Simulation summary

The (112̄0) face of trigonal BInP₂ [No. 156] (film 3.7 angstroms in thickness) was studied in PBE, where its valence band maximum below the vacuum level equals 5.25 eV. Within PBE, the (001) face of cubic rubidium fluoride [No. 225] (film 10.9 angstroms in thickness) is found to have a valence band maximum below the vacuum level of 5.61 eV.